Calculated properties

Formula & Space group & Functional & Result & experiment \\
\hline
ordered Mg0.75Cd0.25O & Pmn21 & Boltzmann equation in r2SCAN & off-diagonal share of the lattice thermal conductivity at 300 K from r2SCAN Boltzmann transport 1.40 %; κL anisotropy (max/min) at 300 K from the r²SCAN phonon BTE 1.38; minimum over directions of the lattice thermal conductivity κl at 300 K from r2SCAN Boltzmann transport 18.24 W m-1 K-1; ⟨Γ/ω⟩ (phonon BTE, r2SCAN, 300 K) 0.73 %; average lattice thermal conductivity at 300 K from the Boltzmann transport equation with r2SCAN 21.40 W m-1 K-1 & - \\
BeGeP2 & I-42d & Boltzmann equation in r2SCAN & off-diagonal share of the lattice thermal conductivity at 300 K from r2SCAN Boltzmann transport 0.41 %; κL anisotropy (max/min) at 300 K from the r²SCAN phonon BTE 1.05; minimum over directions of the lattice thermal conductivity κl at 300 K from r2SCAN Boltzmann transport 66.47 W m-1 K-1; average frequency-normalised phonon broadening at 300 K at the r2SCAN level 0.2 %; average lattice thermal conductivity at 300 K from the Boltzmann transport equation with r2SCAN 67.61 W m-1 K-1 & - \\
4H-zinc sulfide & P63mc & Boltzmann equation in r2SCAN & off-diagonal share of the lattice thermal conductivity at 300 K from r2SCAN Boltzmann transport 0.52 %; κL anisotropy (max/min) at 300 K from the r²SCAN phonon BTE 1.05; minimum over directions of the lattice thermal conductivity κl at 300 K from r2SCAN Boltzmann transport 29.92 W m-1 K-1; ⟨Γ/ω⟩ (phonon BTE, r2SCAN, 300 K) 1.83 %; average lattice thermal conductivity at 300 K from the Boltzmann transport equation with r2SCAN 30.88 W m-1 K-1 & ZnS (cubic, F-43m): thermal conductivity = 27 W/(m K) (300 K) \\
BeCN2 & I-4m2 & Boltzmann equation in r2SCAN & off-diagonal share of the lattice thermal conductivity at 300 K from r2SCAN Boltzmann transport 1.00 %; κL anisotropy (max/min) at 300 K from the r²SCAN phonon BTE 1.27; minimum over directions of the r2SCAN lattice thermal conductivity (LTC) at 300 K 50.0 W m-1 K-1; ⟨Γ/ω⟩ (phonon BTE, r2SCAN, 300 K) 0.60 %; average lattice thermal conductivity at 300 K from the Boltzmann transport equation with r2SCAN 58.89 W m-1 K-1 & - \\
Sb2TeSe2 & C2/m & Boltzmann equation in r2SCAN+rVV10 & off-diagonal share of the lattice thermal conductivity at 300 K from r2SCAN Boltzmann transport 15.68 %; κL anisotropy (max/min) at 300 K from the r²SCAN phonon BTE 3.00; minimum over directions of the lattice thermal conductivity κl at 300 K from r2SCAN Boltzmann transport 0.49 W m-1 K-1; ⟨Γ/ω⟩ (phonon BTE, r2SCAN, 300 K) 4.75 %; average lattice thermal conductivity at 300 K from the Boltzmann transport equation with r2SCAN 0.94 W m-1 K-1 & - \\
ZnInPS & R3m & Boltzmann equation in r2SCAN & off-diagonal share of the lattice thermal conductivity at 300 K from r2SCAN Boltzmann transport 0.55 %; κL anisotropy (max/min) at 300 K from the r²SCAN phonon BTE 1.22; minimum over directions of the lattice thermal conductivity κl at 300 K from r2SCAN Boltzmann transport 12.29 W m-1 K-1; ⟨Γ/ω⟩ (phonon BTE, r2SCAN, 300 K) 2.02 %; average lattice thermal conductivity at 300 K from the Boltzmann transport equation with r2SCAN 13.21 W m-1 K-1 & - \\
Hg4BeIn2Te8 & I-4m2 & Boltzmann equation in r2SCAN+rVV10 & off-diagonal share of the lattice thermal conductivity at 300 K from r2SCAN Boltzmann transport 17.47 %; κL anisotropy (max/min) at 300 K from the r²SCAN phonon BTE 1.07; minimum over directions of the lattice thermal conductivity κl at 300 K from r2SCAN Boltzmann transport 0.60 W m-1 K-1; ⟨Γ/ω⟩ (phonon BTE, r2SCAN, 300 K) 5.03 %; average lattice thermal conductivity at 300 K from the Boltzmann transport equation with r2SCAN 0.63 W m-1 K-1 & - \\
Y2SiS & I41/amd & Boltzmann equation in r2SCAN & off-diagonal share of the lattice thermal conductivity at 300 K from r2SCAN Boltzmann transport 1.19 %; ⟨Γ/ω⟩ (phonon BTE, r2SCAN, 300 K) 0.78 % & - \\
lanthanum lutetium oxide (LaLuO3) & Pnma & Boltzmann equation in r2SCAN & off-diagonal share of the lattice thermal conductivity at 300 K from r2SCAN Boltzmann transport 16.13 %; κL,max/κL,min (r2SCAN, 300 K) 1.05; minimum over directions of the r2SCAN lattice thermal conductivity (LTC) at 300 K 2.79 W m-1 K-1; average frequency-normalised phonon broadening at 300 K at the r2SCAN level 4.1 %; average lattice thermal conductivity at 300 K from the Boltzmann transport equation with r2SCAN 2.86 W m-1 K-1 & - \\
MgZnSeS & P3m1 & Boltzmann equation in r2SCAN+rVV10 & off-diagonal share of the lattice thermal conductivity at 300 K from r2SCAN Boltzmann transport 0.44 %; κL anisotropy (max/min) at 300 K from the r²SCAN phonon BTE 1.39; minimum over directions of the lattice thermal conductivity κl at 300 K from r2SCAN Boltzmann transport 13.60 W m-1 K-1; ⟨Γ/ω⟩ (phonon BTE, r2SCAN, 300 K) 1.02 %; average lattice thermal conductivity at 300 K from the Boltzmann transport equation with r2SCAN 17.10 W m-1 K-1 & - \\
Mg3Te2Se & Cc & Boltzmann equation in r2SCAN+rVV10 & off-diagonal share of the lattice thermal conductivity at 300 K from r2SCAN Boltzmann transport 1.20 %; κL anisotropy (max/min) at 300 K from the r²SCAN phonon BTE 1.15; minimum over directions of the lattice thermal conductivity κl at 300 K from r2SCAN Boltzmann transport 7.85 W m-1 K-1; ⟨Γ/ω⟩ (phonon BTE, r2SCAN, 300 K) 0.77 %; average lattice thermal conductivity at 300 K from the Boltzmann transport equation with r2SCAN 8.56 W m-1 K-1 & - \\
barium cerium sulfide (Ba3CeS7) & Imm2 & Boltzmann equation in r2SCAN+rVV10 & off-diagonal share of the lattice thermal conductivity at 300 K from r2SCAN Boltzmann transport 4.81 %; κL anisotropy (max/min) at 300 K from the r²SCAN phonon BTE 1.43; minimum over directions of the lattice thermal conductivity κl at 300 K from r2SCAN Boltzmann transport 1.87 W m-1 K-1; ⟨Γ/ω⟩ (phonon BTE, r2SCAN, 300 K) 1.88 %; average lattice thermal conductivity at 300 K from the Boltzmann transport equation with r2SCAN 2.33 W m-1 K-1 & - \\